Compound  Space group  Theory  Result
alpha-sodium ferrite  R-3m  harmonic phonons in HSE06 (as a correction to r²SCAN's, with PBEsol+U's Born charges)  mean phonon wavenumber at the HSE06 level 325 cm-1; HSE06 zero-point energy 60.4 meV per atom; minimum phonon frequency over cell-doubling q-points from HSE06 (negative values denote imaginary frequencies) 82 cm-1; phonon ω<sub>max</sub> (HSE06) 589 cm-1; HSE06 mean force constant of Fe 231.9 N/m
Sc<sub>2</sub>Ti<sub>2</sub>O<sub>7</sub>  C2/m  harmonic phonons in HSE06 (as a correction to r²SCAN's)  mean phonon wavenumber at the HSE06 level 392 cm-1; HSE06 zero-point energy 72.8 meV per atom; minimum phonon frequency over cell-doubling q-points from HSE06 (negative values denote imaginary frequencies) 81 cm-1; phonon ω<sub>max</sub> (HSE06) 1000 cm-1; HSE06 mean force constant of O 225 N/m; O-projected mean phonon frequency ⟨ω⟩ from HSE06 430 cm-1
BaMg<sub>2</sub>O<sub>3</sub>  Immm  harmonic phonons in HSE06 (as a correction to r²SCAN's)  mean phonon wavenumber at the HSE06 level 323 cm-1; HSE06 zero-point energy 60.1 meV per atom; minimum phonon frequency over cell-doubling q-points from HSE06 (negative values denote imaginary frequencies) 58 cm-1; phonon ω<sub>max</sub> (HSE06) 626 cm-1; HSE06-calculated single-axis √⟨u²⟩ of O at T = 0 K 0.0571 Å; HSE06 mean force constant of O 153 N/m